First-principles data

Measurements on LiInTe2 (tetragonal, I-42d) at ambient pressure find a band gap of 1.5 eV (direct). HSE06 gives LiInTe2 (No. 164) (at 2 GPa) a calculated direct gap E_g,dir of 1.571 eV.

HSE06 predicts that ordered Si0.125Ge0.875 (No. 115) (at 2 GPa) has a lowest zone-center optical phonon frequency (negative if imaginary) of 74.58 cm^-1.

r2SCAN predicts that Rb3AgF4 (Immm) has a volume per atom of 20.7 A^3/atom.

PET-OMat-S (machine-learned potential) predicts that Co2NiZnN (No. 123) has a bulk elastic modulus of 185 GPa.